crystal, space group, functional, remark, formation energy referenced to the C2/m phases of Ag6In and Au6In [meV atom⁻¹]
Ag4Au2In, Cm, optB86b-vdW, doubtful: it includes the strain energy of another functional's geometry, -43.98